DFT results

Crystal, Space group, Theory, Result
wurtzite SiGe, P63mc, GFN1-xTB (tight binding), relative energy E_rel (reference: P21 structure) 26.84 meV/atom
orthorhombic ordered Mg0.5Hg0.5F2, Cmmm, AM05, CBM effective mass 0.50 mₑ